Simulation summary

Crystal, Symmetry, System, Theory, Remark, Computed energy band gap [eV]
tetragonal Cr8Ru, I4/mmm, "(110) surface plane, 6.0 Å thick film", DFT-PBEsol, doubtful, 0.0
Hf4VC5, -, "slab cut parallel to the (001) plane, around 11 Å thick, {100} surface in the parent cubic setting, substitutional B on the outermost C sites", DFT-HSE06, -, 0.0
trigonal LiMnIrO6, P312, -, DFT-HSE06, -, 0.0
monoclinic AuTe2Cl, Cm, -, vdW-DF2, -, 0.0
monoclinic Ni3AgSn3, Cm, "(010) surface plane, 8.2 Å thick film", DFT-HSE06, -, 0.0
MnNi5, -, "slab cut parallel to the (10-10) plane, film thickness ca. 7 Å, Miller–Bravais indices {11-20} in the hexagonal parent, Co substitution at the outermost Ni positions", vdW-DF-cx, -, 0.0
MgLaYAl, -, "slab cut parallel to the (110) plane, approximately 8 Å thick", DFT-PBEsol, -, 0.0
hexagonal HfMo2N3, P6322, "(10-10) surface plane, 4.3 Å thick film", r²SCAN+SOC, -, 0.0
BiSb3Se4Te2, Cm, "sheet, 3 layers", HSE06@PBE, -, 1.0
monoclinic ordered Mg0.75Zn0.25S0.75Te0.25, Pm, -, DFT-HSE06, -, 3.0
CdZn3STe3, Cm, -, DFT-r2SCAN, -, 1.2
rhombohedral CaZn, R-3m, "(11-20) surface plane, 4.3 Å thick film", DFT-HSE06, -, 0.0